DFT results

gas-phase reaction Si(NMe2)3(OAc) → Si(NMe2)3 + OAc by PBE0-D3(BJ) -> shortest Si-O bond length to the leaving ligand in the reactant 1.702 Å, longest Si-O bond length to the leaving ligand in the reactant 3.050 Å, Σ(Wiberg-Mayer bond orders) to the leaving ligand 0.62, relaxed force constant of the cleaved bond, before cleavage 309 N/m, net charge on the dissociating ligand in the undissociated reactant from Bader analysis -0.86 e, De (frozen fragment geometries) 529 kJ mol⁻¹